Computed values

Mg2BrI3 in Pm, no. 6, sheet, thickness 1 layer
functional: HSE06+D3
ionization energy: 7.00 eV

(1 1 0) Lu2Ge2O7 surface in C2/m, no. 12, 10.7 Å thick
functional: r²SCAN
ionization energy: 7.09 eV

(0 1 0) Ga2Al2AsSb3 surface in Cm, no. 8, 10.7 Å thick
functional: HSE06
ionization energy: 5.16 eV

B2NP in R3m, (11-20) surface, 7.3 Å film
functional: HSE06
ionization energy: 5.64 eV

(11-20) Ca2LuSbO6 surface in R-3, no. 148, 8.6 Å thick
functional: r²SCAN
ionization energy: 5.95 eV

(1 0 0) RbMgAgTe2 surface in I-4m2, no. 119, 9.0 Å thick
functional: r²SCAN
ionization energy: 4.41 eV

(1 0 0) Fr2SnI4 surface in I4/mmm, no. 139, 12.3 Å thick
functional: HSE06
ionization energy: 4.99 eV

(11-20) KScSeTe surface in R3m, no. 160, 4.1 Å thick
functional: HSE03
ionization energy: 5.40 eV